Simulation summary

Q: What does r²SCAN give for the (30-32) surface of DyAuIn (P-62m)?
A: The work function is 3.75 eV.

Q: What does r²SCAN give for the Ta4SiB (332) surface (P4/mcc, No. 124)?
A: The work function is 4.40 eV.

Task: estimate the r²SCAN result for the CuSr2GeSi2 (110) surface (Fmmm, No. 69).
Answer: work function 3.35 eV

Task: estimate the r²SCAN result for the Sn5CaSr2 (101) surface (Cmcm, No. 63).
Answer: work function 3.60 eV

Q: What does r2SCAN+rVV10 give for the Bi2Ca3O (110) surface (Cmcm, No. 63)?
A: The work function is 3.95 eV.

Task: estimate the r²SCAN result for the TaGdB4 (110) surface (Pbam, No. 55).
Answer: work function 3.72 eV

Q: What does r2SCAN+rVV10 give for the Bi3La4Se (111) surface (P2/c, No. 13)?
A: The work function is 3.32 eV.

Task: estimate the r²SCAN result for the AlFe6Ge (113) surface (P4/mmm, No. 123).
Answer: work function 4.52 eV

Task: estimate the r²SCAN result for the (123) surface of La3Mg7Tl4 (Immm).
Answer: work function 3.63 eV

Q: What does r²SCAN give for the (105) surface of Mg2Ag (I4/mmm)?
A: The work function is 3.64 eV.

Task: estimate the GGA-PBEsol result for the Cr2Ta2C3 (10-17) surface (R-3m, No. 166) (NSP calculation).
Answer: work function 3.99 eV

Q: What does r²SCAN give for the CuHf2Ge4 (021) surface (Cmcm, No. 63)?
A: The work function is 4.60 eV.